Calculated properties

In3ZnPTeSe3 (P1, No. 1) was studied in LDA, where its hole conductivity effective mass (directional harmonic mean) equals 0.169 m0. Within BLYP, AgSbF6 (R-3, No. 148) (remark: doubtful) is found to have a hole conductivity effective mass (directional harmonic mean) of 7.001 m0. Ag2AsGaO4 (P-3m1, No. 164) was studied in MS-B86bl (remark: doubtful), where its hole conductivity effective mass (directional harmonic mean) equals 2.880 m0. Within r2SCAN+D3(BJ)-ATM, Ca2NF (Fd-3m, No. 227) (remark: doubtful) is found to have a hole conductivity effective mass (directional harmonic mean) of 2.996 m0. ScInAl2N4 (C2/m) was studied in PBEsol (remark: doubtful: two programs disagree under PBEsol), where its hole conductivity effective mass (directional harmonic mean) equals 0.737 m0. Cd2KCsCl4Br2 (I4/mmm, No. 139) was studied in PBEsol, where its hole conductivity effective mass (directional harmonic mean) equals 0.495 m0, its GH equals 14.30 GPa, its E_Hill equals 37.53 GPa, its Γ-point frequency of the computational cell's topmost phonon branch equals 263.1 cm^-1, its Poisson's ratio (Voigt–Reuss–Hill average) equals 0.312 and its vL (polycrystal) equals 3.638 km/s. Ti2N2O (I4/mmm) was studied in HSE06 (remark: doubtful), where its hole conductivity effective mass (directional harmonic mean) equals 0.530 m0. Within LDA, CsRbAg2S2 (P4mm) (remark: doubtful) is found to have a hole conductivity effective mass (directional harmonic mean) of 0.845 m0. Within SCAN, HgRbTlTe (F-43m, No. 216) is found to have a hole conductivity effective mass (directional harmonic mean) of 1.026 m0. Within PBEsol, LaAgTe2 (P212121) is found to have a hole conductivity effective mass (directional harmonic mean) of 0.364 m0, a GH of 17.63 GPa, an E_Hill of 46.26 GPa, a Γ-point frequency of the computational cell's topmost phonon branch of 169.7 cm^-1, a Poisson's ratio (Voigt–Reuss–Hill average) of 0.312 and a vL (polycrystal) of 3.108 km/s. Cd2Zn2Se3Te (Pm, No. 6) was studied in r2SCAN, where its hole conductivity effective mass (directional harmonic mean) equals 0.278 m0. BiNa3S4 (I-42m, No. 121) was studied in PBEsol+D3 (remark: doubtful), where its hole conductivity effective mass (directional harmonic mean) equals 1.997 m0. BiAlBa2O6 (Fm-3m, No. 225) was studied in r2SCAN+D3(BJ) (remark: doubtful), where its hole conductivity effective mass (directional harmonic mean) equals 1.000 m0. Be2HgCdTe4 (P3m1, No. 156) was studied in PBEsol, where its hole conductivity effective mass (directional harmonic mean) equals 0.184 m0, its GH equals 19.86 GPa, its E_Hill equals 52.25 GPa, its elastic stiffness c11 equals 69.34 GPa and its elastic stiffness c12 equals 30.64 GPa. GaBiAg2Se4 (I-4, No. 82) was studied in r2SCAN, where its hole conductivity effective mass (directional harmonic mean) equals 0.614 m0. Within LDA, Zn4MgS5 (I-4, No. 82) is found to have a hole conductivity effective mass (directional harmonic mean) of 0.407 m0, a GH of 29.12 GPa, an E_Hill of 78.52 GPa, an elastic stiffness c11 of 117.9 GPa and an elastic stiffness c12 of 65.98 GPa.